| compound | case | method | remark | result |
|---|---|---|---|---|
| Ir segregant at the coincidence interface between Cu(111) and β-Si3N4(0001) | one solute per 0.50 nm² of interface, lattice-matched at 9:1 surface cells with a 0° twist, mismatch strain of -0.3% and -0.3% taken up by Si3N4 | RPBE | the same calculation in r2SCAN missed its lab check; an idealized interface, with no sites tried inside the Si3N4; the conductor would break within itself first; the fracture surfaces are metastable | Rice-Wang change in the work of separation per solute atom (negative if embrittling) (solute on the Cu fracture surface) 0.36 eV |
| TiBr4* → TiBr3* + Br* on Al-terminated Al3Ti(110) with 17.1 Al/nm² preadsorbed | 1.4 nm² surface supercell | RPBE//rev-vdW-DF2 | DFT didn't follow the whole path | energy of the transition state relative to the gas-phase reactant 0.30 eV |